{"formula": "VCu2", "case": "slab model of the (101) surface, around 10 Å thick, {331} surface in the parent cubic setting", "xc": "LDA", "work function Φ [eV]": 4.8}
{"formula": "La3SbO3", "sg": "C2/m, #12", "case": "Ge(Sb) defect, x_Ge = 25%", "xc": "PBEsol+D3(BJ)", "remark": "doubtful", "calculated largest energy gap near the Fermi level [eV]": 0.226}
{"formula": "Ga2Al4As3Sb3", "sg": "Pm, #6", "case": "Va(As)^{×} defect (site 2 of 3), supercell size: 24 atoms", "xc": "r2SCAN", "remark": "doubtful", "net spin magnetization integrated over the cell [Bohr magnetons]": 0.333, "largest local magnetic moment (spin contribution) [Bohr magnetons]": 0.044}
{"formula": "HfCoPt2", "sg": "I4/mmm, #139", "case": "(100) surface plane, thickness t = 3.9 Å", "xc": "PBEsol", "γ_surf [J/m^2]": 2.5}
{"formula": "CaMg2S3", "sg": "Immm, #71", "case": "(010) surface plane, thickness t = 13.5 Å", "xc": "HISS", "calculated minimum direct energy gap [eV]": 4.698}
{"formula": "Mg3Ni2O6", "sg": "I4/mmm, #139", "xc": "HSE06", "largest local magnetic moment (spin contribution) [Bohr magnetons]": 0.783}
{"formula": "HfMoGa6", "sg": "P4/mmm", "case": "Ti substituting for Hf, 1 in 4", "xc": "r2SCAN", "substitution energy [eV]": 0.0}
{"formula": "CoBiAsO5", "sg": "P-1, #2", "case": "Va(O)^{×} defect (site 1 of 5), supercell size: 32 atoms", "xc": "B1WC", "calculated largest energy gap near the Fermi level [eV]": 3.026, "calculated gap between the highest occupied and lowest unoccupied levels [eV]": 3.026, "net spin magnetization integrated over the cell [Bohr magnetons]": 12, "largest local magnetic moment (spin contribution) [Bohr magnetons]": 2.694}
{"formula": "CaCuO2", "sg": "Cmmm", "case": "neutral Cu vacancy (4-fold site), 32-atom cell", "xc": "BEEF-vdW", "density of electronic states g(E) within roughly 0.4 eV on either side of the Fermi level [states/eV per atom]": 0.292}
{"formula": "K2CuNbSe4", "sg": "Fddd, #70", "case": "(010) surface plane, thickness t = 13.4 Å", "xc": "HSE06", "electron affinity (EA) [eV]": 3.0}
{"formula": "Ni2AuCuSn4", "sg": "P-3m1, #164", "case": "(10-10) surface plane, thickness t = 10.5 Å", "xc": "AM05", "work function Φ [eV]": 4.2}
{"formula": "Pd3PtSi4", "sg": "Pm, #6", "xc": "PBEsol", "density of electronic states g(E) within roughly 0.4 eV on either side of the Fermi level [states/eV per atom]": 0.268, "polycrystalline shear modulus in the Voigt-Reuss-Hill approximation [GPa]": 72.28, "Hill-averaged Young's modulus [GPa]": 190.8, "largest normal-mode wavenumber at the simulation cell's Brillouin-zone center [cm⁻¹]": 391.8, "ΔH_mix relative to PtSi (Pnma) and PdSi (Pnma) [meV atom⁻¹]": -5.645, "Voigt-Reuss-Hill Poisson ratio ν_VRH": 0.320}
{"formula": "TlCu3Se2", "sg": "C2/m, #12", "xc": "HSE06", "shortest interatomic distance [Å]": 2.387}
{"formula": "RhCu3Al6", "sg": "P3m1, #156", "case": "In(Al) defect (site 1 of 6), 1-in-18 replacement", "xc": "optB88-vdW", "density of electronic states g(E) within roughly 0.4 eV on either side of the Fermi level [states/eV per atom]": 0.197}
{"formula": "MnAl", "case": "(100) film, about 8 Å thick (on the ordered crystal's own axes)", "xc": "LDA", "work function Φ [eV]": 4.9}
{"formula": "MgCu2SiSe4", "sg": "I-42m, #121", "case": "(100) surface plane, thickness t = 14.2 Å", "xc": "GAM", "calculated band gap [eV]": 1.0}